1. Cs₂Rb₂CdSb₂ (space group R-3m, no. 166): r²SCAN+rVV10 electron effective mass m* 0.28 m0
2. Li₄Y₃NpSe₈ (space group R-3m, no. 166): r²SCAN electron effective mass m* 0.52 m0
3. TlSrTiCl6 (space group Cc): r²SCAN+U+rVV10 electron effective mass m* 12.00 m0
4. TiTcRhGe (space group F-43m): r²SCAN electron effective mass m* 1.30 m0
5. AgZn₂F₅ (space group Cmcm, no. 63): r²SCAN electron effective mass m* 0.47 m0
6. Bi₂MgTe₄ (space group R-3m, no. 166): r²SCAN+rVV10 electron effective mass m* 0.26 m0
7. NaLi₃Np₂S₆ (space group C2/m, no. 12): r²SCAN electron effective mass m* 29.00 m0
8. InAlP₂S₈ (space group P222, no. 16): r²SCAN+rVV10 electron effective mass m* 3.90 m0
9. SrCa₂SnBr₈ (space group P2/m, no. 10): r²SCAN+rVV10 electron effective mass m* 0.98 m0
10. ScSnNbO6 (space group P42nm): r²SCAN electron effective mass m* 1.20 m0
11. MgNi₂O₄ (space group P-1, no. 2): r²SCAN+U electron effective mass m* 4.50 m0
12. NaZnScCl₆ (space group P-31c, no. 163): r²SCAN+rVV10 electron effective mass m* 5.80 m0
13. Ti3SBr4Cl3 (space group P3): r²SCAN+U+rVV10 electron effective mass m* 16.00 m0
14. C₆H₃OP (space group Pnma, no. 62): r²SCAN+rVV10 electron effective mass m* 1.10 m0
15. C₁₈H₁₁ClN₂S (space group P-1, no. 2): r²SCAN+rVV10 electron effective mass m* 8.30 m0
16. SrCu₃O₄ (space group Cmmm, no. 65): r²SCAN electron effective mass m* 1.10 m0